Relaxed structures from a DFT study of W at the Σ9 (221)[1-10] symmetric tilt grain boundary in fcc Rh

They can include metastable forms and reference structures, such as a clean host or a free molecule. Learned potentials proposed many of the starting structures, and made any amorphous part.

A bicrystal and its third vector (Rh151W), relaxed in r2SCAN:
152
Lattice="5.3749 8.0623 0.0033 -5.3749 8.0623 0.0033 -0.0001 0.01 24.6146" pbc="T T T"
Rh 0.669 2.046 0.546
Rh -2.018 10.104 0.545
Rh 0.671 10.104 0.545
Rh 3.36 10.108 0.546
Rh -0.673 4.208 1.101
Rh 2.012 4.207 1.102
Rh -0.673 12.263 1.108
Rh 2.016 12.269 1.102
Rh -2.017 6.541 1.682
Rh 0.67 6.541 1.685
Rh 3.358 6.544 1.677
Rh 0.671 14.606 1.681
Rh -3.362 8.724 2.366
Rh -0.673 8.725 2.368
Rh 2.016 8.724 2.362
Rh 4.702 8.727 2.369
Rh 0.669 2.916 3.013
Rh -2.02 10.976 3.013
Rh 0.673 10.976 3.013
Rh 3.359 10.979 3.013
Rh -3.363 5.167 3.607
Rh -0.673 5.167 3.606
Rh 2.016 5.167 3.611
Rh -0.673 13.227 3.587
Rh -4.706 7.389 4.248
Rh -2.019 7.391 4.249
Rh 3.36 7.389 4.248
Rh 0.672 7.391 4.253
Rh -0.673 1.563 4.908
Rh -3.352 9.639 4.889
Rh -0.673 9.633 4.912
Rh 2.005 9.639 4.886
Rh -2.021 3.827 5.52
Rh 0.674 3.827 5.523
Rh -2.012 11.894 5.522
Rh 0.666 11.894 5.522
Rh -3.362 6.046 6.148
Rh -0.673 6.048 6.157
Rh 2.015 6.046 6.151
Rh -0.673 14.122 6.168
Rh -4.717 8.256 6.804
Rh -2.02 8.263 6.79
Rh 0.673 8.263 6.79
Rh 3.37 8.256 6.8
Rh -0.673 2.473 7.395
Rh -3.371 10.505 7.395
Rh -0.673 10.526 7.4
Rh 2.024 10.505 7.392
Rh -2.023 4.708 8.056
Rh 0.677 4.708 8.059
Rh -2.001 12.791 8.06
Rh 0.654 12.791 8.06
Rh -3.384 6.933 8.693
Rh -0.673 6.93 8.702
Rh 2.037 6.933 8.696
W -0.673 14.979 8.761
Rh 0.66 1.112 9.286
Rh -2.023 9.182 9.29
Rh 0.676 9.182 9.29
Rh 3.369 9.175 9.286
Rh -0.673 3.376 9.927
Rh 2.022 3.384 9.937
Rh -0.673 11.425 9.936
Rh 2.006 11.446 9.937
Rh 3.364 5.547 10.615
Rh -2.014 5.551 10.63
Rh 0.667 5.551 10.633
Rh 0.664 13.61 10.618
Rh -3.363 7.906 11.208
Rh -0.673 7.897 11.188
Rh 2.017 7.906 11.211
Rh 4.702 7.876 11.193
Rh 0.666 2.005 11.762
Rh -2.019 10.061 11.76
Rh 0.673 10.062 11.76
Rh 3.362 10.068 11.762
Rh -3.361 6.047 12.856
Rh -0.673 6.046 12.855
Rh 2.015 6.047 12.86
Rh -0.673 14.087 12.865
Rh -2.016 3.884 13.406
Rh 0.67 3.884 13.409
Rh -2.019 11.937 13.416
Rh 0.672 11.937 13.416
Rh -0.673 1.556 13.999
Rh -3.363 9.603 13.994
Rh -0.673 9.607 13.993
Rh 2.017 9.603 13.991
Rh -4.707 7.423 14.673
Rh -2.018 7.425 14.678
Rh 0.671 7.425 14.681
Rh 3.361 7.423 14.673
Rh -3.361 5.171 15.321
Rh -0.673 5.173 15.32
Rh 2.015 5.171 15.324
Rh -0.673 13.231 15.33
Rh 0.672 2.924 15.919
Rh -2.017 10.982 15.92
Rh 0.671 10.982 15.92
Rh 3.356 10.987 15.919
Rh -3.362 8.761 16.563
Rh -0.673 8.76 16.557
Rh 2.016 8.761 16.56
Rh 4.702 8.763 16.559
Rh -2.017 6.519 17.213
Rh 0.67 6.519 17.216
Rh 3.358 6.519 17.213
Rh 0.67 14.582 17.217
Rh -0.673 4.258 17.827
Rh 2.014 4.257 17.83
Rh -0.673 12.319 17.831
Rh 2.014 12.319 17.83
Rh 0.671 2.04 18.463
Rh -2.017 10.101 18.463
Rh 0.671 10.101 18.463
Rh 3.358 10.102 18.463
Rh -3.361 7.884 19.092
Rh -0.673 7.884 19.092
Rh 2.015 7.884 19.095
Rh 4.702 7.884 19.092
Rh -2.017 5.622 19.704
Rh 0.671 5.622 19.708
Rh 3.358 5.622 19.705
Rh 0.671 13.684 19.708
Rh -0.673 3.381 20.363
Rh 2.014 3.38 20.367
Rh -0.673 11.443 20.365
Rh 2.015 11.443 20.367
Rh 0.671 1.157 21.007
Rh -2.017 9.22 21.007
Rh 0.67 9.22 21.007
Rh 3.358 9.219 21.007
Rh -3.361 6.968 21.595
Rh -0.673 6.969 21.595
Rh 2.014 6.968 21.598
Rh -0.673 15.032 21.6
Rh -2.017 4.719 22.244
Rh 0.67 4.719 22.247
Rh -2.016 12.781 22.247
Rh 0.669 12.781 22.247
Rh -0.673 2.535 22.928
Rh -3.361 10.598 22.935
Rh -0.673 10.598 22.934
Rh 2.015 10.598 22.932
Rh -4.704 8.261 23.512
Rh -2.018 8.26 23.508
Rh 0.672 8.26 23.508
Rh 3.357 8.261 23.509
Rh -3.36 6.1 24.065
Rh -0.673 6.1 24.066
Rh 2.013 6.1 24.068
Rh -0.673 14.162 24.068

A bicrystal and its third vector (Rh75W), relaxed in r2SCAN:
76
Lattice="5.3749 0 0 2.6874 8.0623 0.005 0 0.0153 24.6262" pbc="T T T"
Rh 3.36 2.045 0.544
Rh 6.048 2.045 0.544
Rh 2.016 4.209 1.102
Rh 4.704 4.208 1.108
Rh 3.362 6.541 1.684
Rh 6.046 6.541 1.684
Rh 2.016 0.664 2.358
Rh 4.704 0.662 2.366
Rh 3.361 2.915 3.012
Rh 6.047 2.915 3.012
Rh 2.017 5.16 3.589
Rh 4.704 5.17 3.618
Rh 3.36 7.39 4.252
Rh 6.048 7.39 4.252
Rh 2.016 1.588 4.877
Rh 4.704 1.555 4.908
Rh 3.362 3.823 5.527
Rh 6.046 3.823 5.527
Rh 2.016 6.046 6.169
Rh 4.704 6.051 6.151
Rh 0.666 0.187 6.806
Rh 3.367 0.187 6.806
Rh 4.704 2.426 7.396
Rh 2.016 2.462 7.401
Rh 3.351 4.73 8.065
Rh 6.057 4.73 8.065
Rh 4.704 6.933 8.704
W 7.391 6.916 8.76
Rh 0.67 1.106 9.289
Rh 3.363 1.106 9.289
Rh 4.704 3.361 9.92
Rh 2.017 3.398 9.958
Rh 3.356 5.553 10.622
Rh 6.052 5.553 10.622
Rh 4.705 7.912 11.232
Rh 7.392 7.881 11.199
Rh 0.671 2.01 11.767
Rh 3.362 2.01 11.767
Rh 2.016 6.03 12.871
Rh 4.704 6.052 12.871
Rh 3.362 3.878 13.427
Rh 6.045 3.878 13.427
Rh 2.016 1.543 13.996
Rh 4.704 1.557 14.014
Rh 3.358 7.425 14.687
Rh 6.049 7.426 14.687
Rh 2.016 5.171 15.338
Rh 4.704 5.175 15.334
Rh 3.359 2.926 15.935
Rh 6.048 2.926 15.935
Rh 2.016 0.704 16.567
Rh 4.704 0.702 16.566
Rh 3.36 6.525 17.226
Rh 6.047 6.525 17.226
Rh 2.016 4.264 17.843
Rh 4.704 4.265 17.842
Rh 3.36 2.046 18.473
Rh 6.047 2.046 18.473
Rh 4.704 7.891 19.106
Rh 7.391 7.89 19.105
Rh 3.36 5.63 19.72
Rh 6.047 5.629 19.72
Rh 2.016 3.391 20.38
Rh 4.704 3.39 20.379
Rh 0.673 1.168 21.016
Rh 3.36 1.168 21.016
Rh 4.704 6.98 21.611
Rh 7.391 6.98 21.61
Rh 3.361 4.732 22.26
Rh 6.047 4.732 22.26
Rh 2.016 2.545 22.941
Rh 4.704 2.546 22.942
Rh 0.671 0.212 23.52
Rh 3.361 0.212 23.52
Rh 4.704 6.113 24.08
Rh 7.391 6.113 24.08

A bicrystal and its third vector (Rh37W), relaxed in r2SCAN:
38
Lattice="2.6874 0 0 0 8.0623 0.0099 -0.0002 0.0301 24.6514" pbc="T T T"
Rh 0.671 2.04 0.54
Rh 2.015 4.205 1.102
Rh 0.671 6.538 1.682
Rh 2.015 0.657 2.356
Rh 0.671 2.912 3.007
Rh 2.015 5.163 3.594
Rh 0.671 7.389 4.259
Rh 2.015 1.576 4.876
Rh 0.671 3.817 5.529
Rh 2.015 6.047 6.168
Rh 0.671 0.171 6.823
Rh 2.015 2.427 7.394
Rh 0.671 4.735 8.07
W 2.015 6.923 8.762
Rh 0.671 1.109 9.289
Rh 2.015 3.384 9.948
Rh 0.671 5.538 10.641
Rh 2.015 7.896 11.216
Rh 0.671 2.023 11.783
Rh 2.014 6.071 12.896
Rh 0.67 3.908 13.441
Rh 2.014 1.591 14.03
Rh 0.671 7.462 14.706
Rh 2.014 5.204 15.355
Rh 0.671 2.962 15.96
Rh 2.014 0.737 16.586
Rh 0.671 6.559 17.245
Rh 2.014 4.299 17.866
Rh 0.671 2.08 18.494
Rh 2.014 7.924 19.125
Rh 0.671 5.664 19.742
Rh 2.014 3.425 20.402
Rh 0.671 1.203 21.035
Rh 2.014 7.016 21.63
Rh 0.671 4.769 22.283
Rh 2.015 2.582 22.965
Rh 0.671 0.247 23.536
Rh 2.015 6.149 24.102
